First-principles data

1. bilayer with PtSe2 on top of PdSe2: r²SCAN+rVV10 E_bind 15.6 meV Å⁻², d_interlayer 3.26 Å, potential step due to the interface dipole 0.0417 eV
2. tetragonal Sn (101)/hexagonal Ti5Si3 (10-10): r²SCAN+rVV10 work of separation per unit area 2.93 J/m^2, shortest film–substrate distance 2.66 Å, Φ(film) − Φ(substrate) 0.660 eV
3. double perovskite Sr2LuBiO6: DFT (r2SCAN) magnetization M 0.00 μB per atom
4. cubic Pd (100)/cubic HoS (100): r²SCAN+rVV10 work of separation per unit area 3.33 J/m^2, shortest film–substrate distance 2.85 Å, Φ(film) − Φ(substrate) 2.77 eV
5. cubic Co2MnGe (110)/cubic Rb2Se (110): r²SCAN+rVV10 shortest film–substrate distance 2.45 Å, interface dipole potential step ΔV 3.06 eV
6. cubic Ti3AlC (110)/cubic DyH2 (110): r²SCAN+rVV10 work of separation per unit area 2.37 J/m^2, shortest film–substrate distance 1.92 Å, Φ(film) − Φ(substrate) 1.50 eV
7. F-43m BeSe(110) on I41/amd SrCu2O2(100): r²SCAN+rVV10 with HSE06 band edges valence band offset Ev(film) − Ev(substrate) -1.90 eV, conduction band offset Ec(film) − Ec(substrate) -1.65 eV
8. P63mc BeO(11-20) on P21 Te2O5(10-1), fit 3: r²SCAN+rVV10 with HSE06 band edges valence band offset Ev(film) − Ev(substrate) 0.222 eV, conduction band offset Ec(film) − Ec(substrate) 6.48 eV
9. film of Ni (111) on N-ended TaN (10−12) (tungsten carbide type): r²SCAN+rVV10 interface separation energy 2.75 J/m^2, adhesion work (no more than twice the surface energy of the metal) 2.75 J/m^2, contact angle (CA) 83.6 deg, vertical distance across the interface 1.53 Å
10. R-3m KYS2(0001) on Fm-3m CeO2(111): r²SCAN+rVV10 with HSE06 band edges valence band offset Ev(film) − Ev(substrate) 2.29 eV, conduction band offset Ec(film) − Ec(substrate) 2.06 eV
11. amorphous Si0.7Tb0.3O1.59N0.18/GaN stack: DFT (r2SCAN) (remark: a learned potential made the glass) density of the insulating layer 4.07 g/cm3, ε∞ of the gate dielectric 2.76
12. tetragonal Ga2AsP (112) [zincblende (110)] covered by cubic Cs (110): r²SCAN+rVV10 with HSE06 band edges (remark: this method failed a lab check: a barrier's change between two metals on one substrate) barrier height ΦBn 0.753 eV, barrier height ΦBp 1.01 eV